formula & symmetry & system & method & remark & result \\
\hline
L21 TiFe$_{2}$Ga & - & neutral gallium on the titanium site, periodic cell with 32 atoms & r²SCAN+rVV10 & doubtful & density of states within about 0.4 eV of the Fermi level 0.866 states/eV per atom; spin polarisation near the Fermi level -46.29 %; net spin moment of the cell 29.07 μB; largest spin moment on one atom 2.516 μB \\
Nb$_{2}$AlSb$_{3}$ & P$\bar{4}$m2, no. 115 & bismuth substituting for antimony (8-fold site), 1 out of 24 & HSE06 & - & density of states within about 0.4 eV of the Fermi level 0.183 states/eV per atom \\
famatinite-type Cu$_{3}$SbSe$_{4}$ & - & lead substituting for copper (site 2 of 2), Pb doping level: 8.33% & LDA & - & density of states within about 0.4 eV of the Fermi level 0.434 states/eV per atom \\
ZrScTi2Ni8Al4 & I4/mmm & - & PBEsol & - & density of states within about 0.4 eV of the Fermi level 0.704 states/eV per atom; energy of mixing from ScTiNi4Al2 and ZrTiNi4Al2 in the P4/mmm structure -1.183 meV/atom \\
Sr$_{2}$Zn$_{4}$In$_{3}$Ge & C222, no. 21 & gallium substituting for zinc (site 2 of 3), 1 out of 12 & HSE06 & - & density of states within about 0.4 eV of the Fermi level 0.297 states/eV per atom \\
La2Cu2O5 & Pbam & Ca substituting for La, 1 in 8 & r2SCAN & - & density of states within about 0.4 eV of the Fermi level 0.228 states/eV per atom \\
La$_{8}$As$_{5}$S$_{3}$ & R$\bar{3}$m, no. 166 & - & MS1 & - & density of states within about 0.4 eV of the Fermi level 0.334 states/eV per atom \\
Hf2WTiO8 & Imm2 & - & PBEsol & - & density of states within about 0.4 eV of the Fermi level 0.361 states/eV per atom; spin polarisation near the Fermi level 46.43 %; shear modulus (Hill average) 95.42 GPa; Young's modulus (Hill average) 251.3 GPa; largest spin moment on one atom 0.721 μB; Poisson's ratio (Hill average) 0.317 \\
Ru2NiB2 & P4/mbm & - & rMS-RPBEl & - & density of states within about 0.4 eV of the Fermi level 0.633 states/eV per atom \\
K2RuBr6 & Fm-3m & Se substituting for Br, 1 in 24 & LDA & - & density of states within about 0.4 eV of the Fermi level 0.548 states/eV per atom; spin polarisation near the Fermi level -40.43 %; net spin moment of the cell 4.998 μB; largest spin moment on one atom 1.346 μB \\
Ba$_{3}$YHf$_{2}$O$_{9}$ & P$\bar{3}$m1, no. 164 & - & r2SCAN & - & density of states within about 0.4 eV of the Fermi level 0.689 states/eV per atom \\
Zr$_{4}$O & R$\bar{3}$, no. 148 & - & HSE06 & - & density of states within about 0.4 eV of the Fermi level 0.394 states/eV per atom \\
Sn6Ge14As & Cm & close pair & r2SCAN & - & density of states within about 0.4 eV of the Fermi level 0.099 states/eV per atom \\
Ca3Cu2Mn2As4 & P-3m1 & - & LDA & - & density of states within about 0.4 eV of the Fermi level 0.268 states/eV per atom; largest spin moment on one atom 4.165 μB \\
Zr$_{10}$NiSnSb$_{4}$ & C2, no. 5 & - & r²SCAN-L & - & density of states within about 0.4 eV of the Fermi level 0.876 states/eV per atom \\
LaPdAg2In4 & R-3m & - & PBEsol & - & density of states within about 0.4 eV of the Fermi level 0.420 states/eV per atom \\
TiVAl2 & P4/mmm & neutral Al vacancy, 36-atom cell & r2SCAN & - & density of states within about 0.4 eV of the Fermi level 0.751 states/eV per atom \\
NaAlSi & P4/nmm, no. 129 & zinc substituting for silicon, 1 out of 8 & BLYP & - & density of states within about 0.4 eV of the Fermi level 0.232 states/eV per atom \\
La$_{2}$Zn$_{3}$InAl$_{4}$ & P$\bar{4}$m2, no. 115 & neutral indium on the lanthanum site, periodic cell with 30 atoms & LDA & - & density of states within about 0.4 eV of the Fermi level 0.308 states/eV per atom \\
MnFeSi2 & P4/mmm & Ru substituting for Fe, 1 in 8 & r²SCAN+rVV10 & - & density of states within about 0.4 eV of the Fermi level 0.682 states/eV per atom \\
CoNi$_{2}$Sn$_{4}$ & R$\bar{3}$m, no. 166 & iron substituting for nickel, 1 out of 8 & PBEsol & - & density of states within about 0.4 eV of the Fermi level 0.605 states/eV per atom; spin polarisation near the Fermi level -4.74 %; largest spin moment on one atom 1.610 μB \\
Ca3Mg2Al7 & C2/m & Hg substituting for Al (6-fold site), 1 in 21 & LDA & - & density of states within about 0.4 eV of the Fermi level 0.418 states/eV per atom \\
In$_{2}$AlTe$_{4}$ & I$\bar{4}$2m, no. 121 & - & r²SCAN-L & doubtful: it relaxed to a cell whose proportions differ from the given one's by over 8% & density of states within about 0.4 eV of the Fermi level 0.321 states/eV per atom \\
HfCo$_{2}$Al$_{5}$ & I4/mmm, no. 139 & - & HSE03 & - & density of states within about 0.4 eV of the Fermi level 0.271 states/eV per atom \\